Computed values

AsH3 adsorbed on bare Pt(111) (coverage 0.94 per nm², intact) was studied in RPBE (remark: at best metastable, as a reacted form is lower in r2SCAN+rVV10), where its minimum As-Pt distance between adsorbate As and surface Pt equals 2.38 Å.